| Crystal | Case | Method | Remark | Reaction energy (each species adsorbed separately) [eV] |
|---|---|---|---|---|
| reaction H2* → 2 H* on Si-terminated CoSi2(111) precovered with 10.8 H per nm² | slab cell with a surface area of 1.12 nm² | rev-vdW-DF2 | not checked against measurements | -0.51 |